Calculated properties

Compound  System  Method  Remark  Result
clean p(2×2)-reconstructed Si(100) surface with asymmetric dimers  SiH4 adsorbed, 1.18 nm² surface unit cell  transition-state theory on r2SCAN+rVV10  -  Arrhenius E_des for intact molecular desorption at 250 °C 0.34 eV; log10 of the frequency factor for molecular desorption in s⁻¹ at 250 °C 14.8; decadic logarithm of the molecular desorption rate constant in s⁻¹ at 150 °C 10.7; decadic logarithm of the molecular desorption rate constant in s⁻¹ at 250 °C 11.5; decadic logarithm of the molecular desorption rate constant in s⁻¹ at 350 °C 12.0; decadic logarithm of the molecular desorption rate constant in s⁻¹ at 450 °C 12.4
wurtzite-type CoO(0001) surface with a bridging OH coverage of 5.7 nm⁻² (model of the native oxide of Co)  MoCl5 adsorbed on a full inhibitor layer of butanethiol (bound by BuSH + OH* → C4H9S* + H2O; 5.7 per nm²), 1.40 nm² surface unit cell  transition-state theory on r2SCAN+rVV10  not checked against measurements; with estimated vibrations  Arrhenius E_des for intact molecular desorption at 400 °C 0.60 eV; log10 of the frequency factor for molecular desorption in s⁻¹ at 400 °C 16.5; decadic logarithm of the molecular desorption rate constant in s⁻¹ at 250 °C 10.7; decadic logarithm of the molecular desorption rate constant in s⁻¹ at 400 °C 12.1; decadic logarithm of the molecular desorption rate constant in s⁻¹ at 550 °C 12.9
pristine (100) surface of TiN  MoO2Cl2 adsorbed on a full inhibitor layer of thiophene (bound by thiophene → C4H3S* + ½ H2; 3.9 per nm²), less one molecule per cell,, 1.78 nm² surface unit cell  transition-state theory on r2SCAN+rVV10  not checked against measurements; its electronic state is in doubt; with estimated vibrations  Arrhenius E_des for intact molecular desorption at 400 °C 4.21 eV; log10 of the frequency factor for molecular desorption in s⁻¹ at 400 °C 19.1; decadic logarithm of the molecular desorption rate constant in s⁻¹ at 250 °C -21.5; decadic logarithm of the molecular desorption rate constant in s⁻¹ at 400 °C -12.4; decadic logarithm of the molecular desorption rate constant in s⁻¹ at 550 °C -6.7
pristine Ru(0001)  tetrakis(dimethylamido)hafnium adsorbed on a full inhibitor layer of pyridine (bound by pyridine → pyridine*; 2.5 per nm²), less one molecule per cell,, 1.57 nm² surface unit cell  transition-state theory on r2SCAN+rVV10  not checked against measurements; with estimated vibrations  Arrhenius E_des for intact molecular desorption at 250 °C 1.17 eV; log10 of the frequency factor for molecular desorption in s⁻¹ at 250 °C 19.1; decadic logarithm of the molecular desorption rate constant in s⁻¹ at 150 °C 5.1; decadic logarithm of the molecular desorption rate constant in s⁻¹ at 250 °C 7.8; decadic logarithm of the molecular desorption rate constant in s⁻¹ at 350 °C 9.6
amorphous SiO2 with 4.1 OH per nm²  dichlorobis(cyclopentadienyl)hafnium adsorbed on a full inhibitor layer of bis(dimethylamino)dimethylsilane (bound by SiMe2(NMe2)2 + H* → SiC4H12N* + C2H7N; 2.1 per nm²), less one molecule per cell,, 1.45 nm² cell  transition-state theory on optB88-vdW//r2SCAN+rVV10  not checked against measurements; one patch of a glass that a learned potential made; the reference layer relaxed to a lower form; the slab has a lower form; with estimated vibrations  Arrhenius E_des for intact molecular desorption at 250 °C 1.01 eV; decadic logarithm of the molecular desorption rate constant in s⁻¹ at 150 °C 5.6; decadic logarithm of the molecular desorption rate constant in s⁻¹ at 250 °C 8.0; decadic logarithm of the molecular desorption rate constant in s⁻¹ at 350 °C 9.5
hydroxylated m-ZrO2(-111) with 4.5 × 10¹⁴ bridging OH/cm²  pyridine adsorbed, 1.33 nm² surface unit cell  transition-state theory on r2SCAN+rVV10  not checked against measurements; includes a rearrangement of the surface  Arrhenius E_des for intact molecular desorption at 250 °C 1.12 eV; log10 of the frequency factor for molecular desorption in s⁻¹ at 250 °C 17.0; decadic logarithm of the molecular desorption rate constant in s⁻¹ at 150 °C 3.6; decadic logarithm of the molecular desorption rate constant in s⁻¹ at 250 °C 6.2; decadic logarithm of the molecular desorption rate constant in s⁻¹ at 350 °C 7.9; decadic logarithm of the molecular desorption rate constant in s⁻¹ at 450 °C 9.1
AlN(0001) with three NH2 and one NH3 per four surface Al atoms  dimethylbis(methylcyclopentadienyl)hafnium adsorbed, 1.00 nm² surface unit cell  transition-state theory on HSE06-D3(BJ)//r2SCAN+rVV10  not checked against measurements; the polar slab has an unscreened field  Arrhenius E_des for intact molecular desorption at 250 °C 0.70 eV; decadic logarithm of the molecular desorption rate constant in s⁻¹ at 150 °C 9.1; decadic logarithm of the molecular desorption rate constant in s⁻¹ at 250 °C 10.7; decadic logarithm of the molecular desorption rate constant in s⁻¹ at 350 °C 11.8; decadic logarithm of the molecular desorption rate constant in s⁻¹ at 450 °C 12.5
β-Si3N4(0001) with 6.0 OH and 6.0 NH per nm²  (dimethylamino)trimethylsilane adsorbed, 1.50 nm² cell  transition-state theory on HSE06-D3(BJ)//r2SCAN+rVV10  not checked against measurements; the slab has a lower form  Arrhenius E_des for intact molecular desorption at 250 °C 0.91 eV; decadic logarithm of the molecular desorption rate constant in s⁻¹ at 150 °C 6.8; decadic logarithm of the molecular desorption rate constant in s⁻¹ at 250 °C 8.9; decadic logarithm of the molecular desorption rate constant in s⁻¹ at 350 °C 10.3; decadic logarithm of the molecular desorption rate constant in s⁻¹ at 450 °C 11.3
bare W(110)  pentakis(dimethylamido)tantalum adsorbed on a full inhibitor layer of (dimethylamino)trimethylsilane (bound by SiMe3(NMe2) → SiC5H14N* + ½ H2; 2.0 per nm²), less one molecule per cell,, 1.48 nm² cell  transition-state theory on optB88-vdW//r2SCAN+rVV10  not checked against measurements; its electronic state is in doubt; with estimated vibrations  Arrhenius E_des for intact molecular desorption at 250 °C 1.38 eV; decadic logarithm of the molecular desorption rate constant in s⁻¹ at 150 °C 3.2; decadic logarithm of the molecular desorption rate constant in s⁻¹ at 250 °C 6.4; decadic logarithm of the molecular desorption rate constant in s⁻¹ at 350 °C 8.5
W native oxide, modeled as a-WO3 with 4.1 OH/nm²  tricarbonyl(trimethylenemethane)ruthenium adsorbed on a full inhibitor layer of (dimethylamino)trimethylsilane (bound by SiMe3(NMe2) + H* → SiC3H9* + C2H7N; 2.7 per nm²), less one molecule per cell,, 1.46 nm² surface unit cell  transition-state theory on r2SCAN+rVV10  not checked against measurements; one patch of a glass that a learned potential made; with estimated vibrations  Arrhenius E_des for intact molecular desorption at 250 °C 0.63 eV; log10 of the frequency factor for molecular desorption in s⁻¹ at 250 °C 17.6; decadic logarithm of the molecular desorption rate constant in s⁻¹ at 150 °C 10.1; decadic logarithm of the molecular desorption rate constant in s⁻¹ at 250 °C 11.5; decadic logarithm of the molecular desorption rate constant in s⁻¹ at 350 °C 12.5
a-Al2O3 with a surface OH coverage of 7.2 per nm²  Mo(CO)6 adsorbed on a full inhibitor layer of butyl(dimethylamino)dimethylsilane (bound by SiMe2(nBu)(NMe2) + H* → SiC6H15* + C2H7N; 2.7 per nm²), 1.11 nm² surface unit cell  transition-state theory on HSE06-D3(BJ)//r2SCAN+rVV10  not checked against measurements; one patch of a glass that a learned potential made; the slab has a lower form; with estimated vibrations  Arrhenius E_des for intact molecular desorption at 250 °C 0.39 eV; decadic logarithm of the molecular desorption rate constant in s⁻¹ at 150 °C 11.8; decadic logarithm of the molecular desorption rate constant in s⁻¹ at 250 °C 12.7
bare amorphous HfO2  HfCl4 adsorbed, 1.19 nm² cell  transition-state theory on HSE06-D3(BJ)//r2SCAN+rVV10  not checked against measurements; one patch of a glass that a learned potential made; the adsorbed molecule has a nearly broken bond  Arrhenius E_des for intact molecular desorption at 250 °C 3.87 eV; decadic logarithm of the molecular desorption rate constant in s⁻¹ at 150 °C -29.0; decadic logarithm of the molecular desorption rate constant in s⁻¹ at 250 °C -20.1; decadic logarithm of the molecular desorption rate constant in s⁻¹ at 350 °C -14.1; decadic logarithm of the molecular desorption rate constant in s⁻¹ at 450 °C -9.8
pristine Mo(110)  bis(cyclopentadienyl)dihydridomolybdenum adsorbed on a full inhibitor layer of bis(dimethylamino)dimethylsilane (bound by SiMe2(NMe2)2 → SiC6H17N2* + ½ H2; 2.0 per nm²), 1.54 nm² surface unit cell  transition-state theory on r2SCAN+rVV10  not checked against measurements; with estimated vibrations  Arrhenius E_des for intact molecular desorption at 250 °C 0.60 eV; log10 of the frequency factor for molecular desorption in s⁻¹ at 250 °C 17.0; decadic logarithm of the molecular desorption rate constant in s⁻¹ at 150 °C 9.8; decadic logarithm of the molecular desorption rate constant in s⁻¹ at 250 °C 11.2; decadic logarithm of the molecular desorption rate constant in s⁻¹ at 350 °C 12.1
Mo native oxide, modeled as a-MoO3 with 4.1 OH/nm²  bis(tert-butylimido)bis(dimethylamido)molybdenum adsorbed, 1.46 nm² surface unit cell  transition-state theory on rev-vdW-DF2//r2SCAN+rVV10  not checked against measurements; an electron probably moves on adsorption; one patch of a glass that a learned potential made; the adsorbed molecule is an ion  Arrhenius E_des for intact molecular desorption at 250 °C 1.12 eV; decadic logarithm of the molecular desorption rate constant in s⁻¹ at 150 °C 6.4; decadic logarithm of the molecular desorption rate constant in s⁻¹ at 250 °C 9.0; decadic logarithm of the molecular desorption rate constant in s⁻¹ at 350 °C 10.7; decadic logarithm of the molecular desorption rate constant in s⁻¹ at 450 °C 11.9
pristine Cu(111)  RuO4 adsorbed on a full inhibitor layer of 1-hexyne (bound by BuCCH → C6H9* + ½ H2; 6.1 per nm²), less one molecule per cell,, 1.48 nm² surface unit cell  transition-state theory on optB88-vdW//r2SCAN+rVV10  not checked against measurements; the inhibitors move aside, over an unknown barrier; with estimated vibrations  Arrhenius E_des for intact molecular desorption at 250 °C 2.86 eV; decadic logarithm of the molecular desorption rate constant in s⁻¹ at 150 °C -17.1; decadic logarithm of the molecular desorption rate constant in s⁻¹ at 250 °C -10.6; decadic logarithm of the molecular desorption rate constant in s⁻¹ at 350 °C -6.2
a-Ta2O5 with a surface OH coverage of 4.7 per nm²  HfI4 adsorbed, 1.27 nm² surface unit cell  transition-state theory on optB88-vdW//r2SCAN+rVV10  not checked against measurements; includes a surface proton's move; one patch of a glass that a learned potential made; the slab has a lower form  Arrhenius E_des for intact molecular desorption at 250 °C 2.36 eV; decadic logarithm of the molecular desorption rate constant in s⁻¹ at 150 °C -10.2; decadic logarithm of the molecular desorption rate constant in s⁻¹ at 250 °C -4.8; decadic logarithm of the molecular desorption rate constant in s⁻¹ at 350 °C -1.2; decadic logarithm of the molecular desorption rate constant in s⁻¹ at 450 °C 1.4